Crystal  Space group  System  Method  Remark  Isotropic ¹⁷O hyperfine constant A_iso [MHz]  Electron–nuclear dipolar coupling constant T for ¹⁷O (A∥ = A_iso + 2T) [MHz]  eQV_zz/h at the ¹⁷O nucleus [MHz]  Atomic spin population (Voronoi partitioning) [electrons]
monoclinic zirconium dioxide  -  complex formed by an aluminum substitutional on zirconium and an yttrium substitutional on zirconium (Al_Zr–Y_Zr), charge -1, spin 1/2, about C1 symmetry, nucleus: O with 1 Al at 1.89 Å, 1 Zr at 2.17 Å and 1 Y at 2.57 Å, with the most spin  DD-PBE0 on HSE06 geometries  this charge is never the stable one  -52.6  -87.2  -9.35  0.558
orthorhombic hafnia (HfO2)  Pca2_1  complex formed by an aluminum substitutional on hafnium and an yttrium substitutional on hafnium (Al_Hf–Y_Hf), charge -1, spin 1/2, about C1 symmetry, nucleus: O with 1 Al at 1.90 Å, 1 Hf at 2.29 Å and 1 Y at 2.56 Å, with the most spin  DD-PBE0 on HSE06 geometries  this charge is never the stable one; the electron may be partly the host's own  -47.8  -106  -11.2  0.690
sapphire (aluminum oxide)  -  complex formed by a hafnium substitutional on aluminum and a silicon substitutional on aluminum (Hf_Al–Si_Al), charge +1, spin 1/2, about C3 symmetry, nucleus: O with 1 Si at 1.68 Å and 3 Al at 1.91 to 2.10 Å, 1.68 Å from the atom with the most spin, mean of 3 alike  PBEsol on HSE06 geometries  this charge is never the stable one  -28.9  -4.14  -3.21  0.025